Calculated properties

- AuScW<sub>2</sub>O<sub>8</sub> [P2/c]: an optimally tuned hybrid (PBE-based, with a spin-orbit correction) calculated excess of the least direct gap over the band gap, by the optimally tuned hybrid 0.27 eV
- ilmenite-type MgGeO<sub>3</sub> [R-3]: an optimally tuned hybrid (PBE-based, with a spin-orbit correction) calculated excess of the least direct gap over the band gap, by the optimally tuned hybrid 0.11 eV
- AlNbBr<sub>8</sub> [Cmcm]: an optimally tuned hybrid (PBE-based, with a spin-orbit correction) calculated excess of the least direct gap over the band gap, by the optimally tuned hybrid 0.06 eV
- Ca<sub>3</sub>MoO<sub>6</sub> [P2<sub>1</sub>/c]: an optimally tuned hybrid (PBE-based, with a spin-orbit correction) calculated excess of the least direct gap over the band gap, by the optimally tuned hybrid 0.18 eV
- inverse spinel MgIn<sub>2</sub>O<sub>4</sub> [P4<sub>1</sub>22]: an optimally tuned hybrid (PBE-based, with a spin-orbit correction) calculated excess of the least direct gap over the band gap, by the optimally tuned hybrid 0.02 eV
- CsNa2PS4 [I-42m]: an optimally tuned hybrid (PBE-based, with a spin-orbit correction) calculated excess of the least direct gap over the band gap, by the optimally tuned hybrid 0.00 eV
- ottemannite Sn<sub>2</sub>S<sub>3</sub>: an optimally tuned hybrid (PBE-based, with a spin-orbit correction) calculated excess of the least direct gap over the band gap, by the optimally tuned hybrid 0.07 eV
- ordered ZnSiAs<sub>1.5</sub>P<sub>0.5</sub> [C2]: an optimally tuned hybrid (PBE-based, with a spin-orbit correction) calculated excess of the least direct gap over the band gap, by the optimally tuned hybrid 0.00 eV
- sulvanite-type Cu3VTe4 [P-43m]: an optimally tuned hybrid (PBE-based, with a spin-orbit correction) calculated excess of the least direct gap over the band gap, by the optimally tuned hybrid 0.35 eV
- Cs<sub>3</sub>GaO<sub>3</sub> [P2<sub>1</sub>/c]: an optimally tuned hybrid (PBE-based, with a spin-orbit correction) calculated excess of the least direct gap over the band gap, by the optimally tuned hybrid 0.01 eV
- LiAlTe<sub>2</sub> [I-42d]: an optimally tuned hybrid (PBE-based, with a spin-orbit correction) calculated excess of the least direct gap over the band gap, by the optimally tuned hybrid 0.00 eV
- ZnBeO2 [I-42d]: an optimally tuned hybrid (PBE-based, with a spin-orbit correction) calculated excess of the least direct gap over the band gap, by the optimally tuned hybrid 0.00 eV
- CuHg<sub>2</sub>AlS<sub>4</sub> [I-4]: an optimally tuned hybrid (PBE-based, with a spin-orbit correction) calculated excess of the least direct gap over the band gap, by the optimally tuned hybrid 0.00 eV
- KAg<sub>2</sub>SbS<sub>4</sub> [I-42m]: an optimally tuned hybrid (PBE-based, with a spin-orbit correction) calculated excess of the least direct gap over the band gap, by the optimally tuned hybrid 0.66 eV
- Ga<sub>2</sub>GeSe [I-42d]: an optimally tuned hybrid (PBE-based, with a spin-orbit correction) calculated excess of the least direct gap over the band gap, by the optimally tuned hybrid 0.00 eV
- Ag2MgSnSe4 [I-4]: an optimally tuned hybrid (PBE-based, with a spin-orbit correction) calculated excess of the least direct gap over the band gap, by the optimally tuned hybrid 0.00 eV
- Cu<sub>3</sub>ScSe<sub>3</sub> [R-3]: an optimally tuned hybrid (PBE-based, with a spin-orbit correction) calculated excess of the least direct gap over the band gap, by the optimally tuned hybrid 0.14 eV
- zinc-blende CdS [F-43m]: an optimally tuned hybrid (PBE-based, with a spin-orbit correction) calculated excess of the least direct gap over the band gap, by the optimally tuned hybrid 0.00 eV
- P<sub>4</sub>O<sub>7</sub> [P2<sub>1</sub>/c]: an optimally tuned hybrid (PBE-based) calculated excess of the least direct gap over the band gap, by the optimally tuned hybrid 0.14 eV, tuned share of exact exchange at short range 45.7 %, spread of the Wannier function that it's tuned on 1.89 Å²
- BaHgSe<sub>2</sub> [Pmc2<sub>1</sub>]: an optimally tuned hybrid (PBE-based, with a spin-orbit correction) calculated excess of the least direct gap over the band gap, by the optimally tuned hybrid 0.07 eV
- kesterite-type Cu<sub>2</sub>ZnSnS<sub>4</sub>: an optimally tuned hybrid (PBE-based, with a spin-orbit correction) calculated excess of the least direct gap over the band gap, by the optimally tuned hybrid 0.00 eV
- TlLuTe2 [R-3m]: an optimally tuned hybrid (PBE-based, with a spin-orbit correction) calculated excess of the least direct gap over the band gap, by the optimally tuned hybrid 1.02 eV
- RbSb<sub>2</sub>Se<sub>4</sub> [P-1]: an optimally tuned hybrid (PBE-based, with a spin-orbit correction) calculated excess of the least direct gap over the band gap, by the optimally tuned hybrid 0.43 eV
- double perovskite Sr<sub>2</sub>LaBiO<sub>6</sub>: an optimally tuned hybrid (PBE-based, with a spin-orbit correction) calculated excess of the least direct gap over the band gap, by the optimally tuned hybrid 0.41 eV